## Sn6CGe5 (P1)
rMS-RPBEl results
mean density of states in a window of roughly ±0.4 eV centred on EF: 0.184 states/eV per atom

## In4CuAg (Fmmm), neutral interstitial Ag, periodic cell with 24 atoms
r2SCAN meta-GGA results
remark: doubtful
mean density of states in a window of roughly ±0.4 eV centred on EF: 0.285 states/eV per atom

## IrCoSi4 (P4/mmm)
r2SCAN meta-GGA results
mean density of states in a window of roughly ±0.4 eV centred on EF: 0.286 states/eV per atom

## Ni4CaBaGe2 (P-6m2), Mn atom occupying a Ni lattice site (6-fold site), 1 of 16 replaced
GGA-PBEsol results
mean density of states in a window of roughly ±0.4 eV centred on EF: 0.650 states/eV per atom
spin polarisation of the electronic states near the Fermi level: -4.75 %
net spin magnetization integrated over the cell: 3.388 Bohr magnetons
largest atomic spin magnetic moment: 3.024 Bohr magnetons

## Cu2GaAl3 (P-4m2), Co substituting for Cu, 1 in 8
GGA-PBEsol results
mean density of states in a window of roughly ±0.4 eV centred on EF: 0.340 states/eV per atom

## Au3In2Sb (C2/m), neutral Sb-on-Au antisite (site 2 of 2), 36-atom cell
r2SCAN meta-GGA results
mean density of states in a window of roughly ±0.4 eV centred on EF: 0.359 states/eV per atom

## V2TiZrSi8 (P1), neutral vanadium-site vacancy (10-fold site), periodic cell with 36 atoms
HISS results
mean density of states in a window of roughly ±0.4 eV centred on EF: 0.253 states/eV per atom

## AlOsMoLi (F-43m)
HSE06 hybrid DFT results
mean density of states in a window of roughly ±0.4 eV centred on EF: 0.100 states/eV per atom

## Al19MgMo4 (P1), short dopant–dopant distance
r2SCAN meta-GGA results
mean density of states in a window of roughly ±0.4 eV centred on EF: 0.212 states/eV per atom

## Zr7C3N4 (Cm), neutral C-site vacancy (site 1 of 3), periodic cell with 42 atoms
GGA-PBEsol results
mean density of states in a window of roughly ±0.4 eV centred on EF: 0.266 states/eV per atom

## RhMg2 (I4/mcm), Ag atom occupying a Mg lattice site, 1 of 16 replaced
mTASK results
mean density of states in a window of roughly ±0.4 eV centred on EF: 0.373 states/eV per atom

## L12 TiPt3 (Pm-3m)
r2SCAN+SOC results
mean density of states in a window of roughly ±0.4 eV centred on EF: 0.649 states/eV per atom

## TiNb2Ga2 (P4/mbm)
OFR2 results
mean density of states in a window of roughly ±0.4 eV centred on EF: 0.768 states/eV per atom

## Pt7Rh4Ru (P-3m1), Cu atom occupying a Pt lattice site (site 1 of 4), 14.3% Cu doping
GGA-PBEsol results
mean density of states in a window of roughly ±0.4 eV centred on EF: 1.426 states/eV per atom

## CuAgIrY3Mg3 (P3), neutral Mg-on-Y antisite, periodic cell with 27 atoms
HSE06 hybrid DFT results
mean density of states in a window of roughly ±0.4 eV centred on EF: 0.582 states/eV per atom

## Ni7Ge (P-6m2)
GGA-PBEsol results
mean density of states in a window of roughly ±0.4 eV centred on EF: 1.399 states/eV per atom
spin polarisation of the electronic states near the Fermi level: -37.42 %
largest atomic spin magnetic moment: 0.560 Bohr magnetons

## LaAg2Si2 (I4/mmm), Ga substituting for Si, 1 in 10
r2SCAN meta-GGA results
mean density of states in a window of roughly ±0.4 eV centred on EF: 0.275 states/eV per atom

## La2Pd4Sb3As (P-4m2), neutral Sb-on-Pd antisite (site 3 of 3), 30-atom cell
r2SCAN+SOC results
mean density of states in a window of roughly ±0.4 eV centred on EF: 0.422 states/eV per atom

## vanadium trifluoride (Pm-3m), neutral F-site vacancy, periodic cell with 32 atoms
r2SCAN+rVV10 results
mean density of states in a window of roughly ±0.4 eV centred on EF: 0.338 states/eV per atom
spin polarisation of the electronic states near the Fermi level: 100 %
net spin magnetization integrated over the cell: 17 Bohr magnetons
largest atomic spin magnetic moment: 1.782 Bohr magnetons

## Nb4Ta2CN5 (C2/m), neutral Nb-site vacancy (next to 6 N), periodic cell with 36 atoms
HSE12s results
mean density of states in a window of roughly ±0.4 eV centred on EF: 0.222 states/eV per atom

## La2BaSe3 (P-3m1), neutral La-on-Ba antisite, periodic cell with 24 atoms
SG4 results
mean density of states in a window of roughly ±0.4 eV centred on EF: 0.515 states/eV per atom

## Ge2Si5C (P3m1), Ga substituting for Si (site 3 of 5), 5% Ga
r2SCAN meta-GGA results
mean density of states in a window of roughly ±0.4 eV centred on EF: 0.093 states/eV per atom

## HfTiSi (P31m)
r2SCAN meta-GGA results
mean density of states in a window of roughly ±0.4 eV centred on EF: 0.569 states/eV per atom

## CrTiHf2N4 (I-4m2), W atom occupying a Cr lattice site, 1 of 4 replaced
r2SCAN meta-GGA results
remark: doubtful
mean density of states in a window of roughly ±0.4 eV centred on EF: 0.381 states/eV per atom
net spin magnetization integrated over the cell: 9.177 Bohr magnetons
largest atomic spin magnetic moment: 2.809 Bohr magnetons

## Al4Co2TaTi (Pmm2)
r2SCAN+rVV10 results
mean density of states in a window of roughly ±0.4 eV centred on EF: 0.453 states/eV per atom

## Sn2TaS4Se2, nanosheet
HSE06 hybrid DFT results
mean density of states in a window of roughly ±0.4 eV centred on EF: 0.171 states/eV per atom

## PtTiZr2Si4 (Pm), neutral Zr-site vacancy (15-fold site), periodic cell with 32 atoms
GGA-PBEsol results
mean density of states in a window of roughly ±0.4 eV centred on EF: 0.532 states/eV per atom

## La5Ag3 (P4/mmm), Y substituting for La (next to 8 Ag and 6 La), 1 in 20
OFR2 results
mean density of states in a window of roughly ±0.4 eV centred on EF: 1.228 states/eV per atom

## AlGaPt2Sr (I-4m2), Au atom occupying a Pt lattice site, 1 of 10 replaced
r2SCAN+SOC results
mean density of states in a window of roughly ±0.4 eV centred on EF: 0.438 states/eV per atom

## Sr4SbTe3 (Pm-3m), neutral Te vacancy, 32-atom cell
HSE06 hybrid DFT results
mean density of states in a window of roughly ±0.4 eV centred on EF: 0.413 states/eV per atom

## Cu3AsSe4 (P-43m), P atom occupying a Se lattice site, 1 of 16 replaced
optPBE-vdW results
mean density of states in a window of roughly ±0.4 eV centred on EF: 0.485 states/eV per atom

## Ge6Si5C3 (Cm), N atom occupying a C lattice site (next to 4 Ge), 1 of 6 replaced
GGA-PBEsol results
mean density of states in a window of roughly ±0.4 eV centred on EF: 0.123 states/eV per atom